Calculated properties

| crystal | space group | system | method | remark | result |
|---|---|---|---|---|---|
| SnCrMn2 | F-43m, #216 | - | PBEsol | doubtful | lowest optical-branch frequency at the BZ center (negative for an imaginary mode) 142.2 cm-1 |
| Pb3SnC2Ge2 | Pmm2, #25 | -1.6% (001) biaxial strain | r2SCAN | - | lowest optical-branch frequency at the BZ center (negative for an imaginary mode) 28.43 cm-1 |
| TiLi2K2Se4 | C222, #21 | sheared by +0.75% between the [100] and [001] axes | AM05 | - | strain energy per atom 0.053 meV/atom; σ_shear 0.086 GPa |
| Cr4NbSc | F-43m, #216 | - | r2SCAN | - | mass density 6.782 g/cm3; avg. NN distance rNN 2.605 Å; unit-cell edge length a 6.971 Å; avg. NN distance at the Sc site (16 neighbors) 2.922 Å |
| BaSr2O3 | P-3m1 | - | PET-OMat-S (machine-learned potential) | - | shear modulus (VRH average) 47.05 GPa; E_Hill 117.0 GPa; C11 135.1 GPa; C12 44.70 GPa; C13 45.27 GPa; C33 144.4 GPa |
| ordered Cd0.75Zn0.25Te | Amm2, #38 | -3% strain applied along the [100] axis | PBE0-1/3 | without LO-TO splitting | highest-frequency Γ mode without LO–TO splitting 165 cm-1 |
| L12 MnNi3 | Pm-3m | - | HSE12s | - | lowest optical-branch frequency at the BZ center (negative for an imaginary mode) 194.4 cm-1 |
| In3AlN3As | Cm | on the lattice of In3AlN3P | r2SCAN | - | avg. NN distance rNN 2.057 Å; avg. NN distance at the As site (4 neighbors) 2.465 Å |